## Sn(NMe2)4 adsorbed on Ru(0001), with a quarter layer of O in hcp hollows (2×2), 0.99 intact molecules per nm²
r2SCAN+rVV10 results
remark: at best metastable, as a reacted form is lower in r2SCAN+rVV10; a bond of the surface opens
net Bader charge on the adsorbate: -0.08 e
work function change on adsorption: -0.98 eV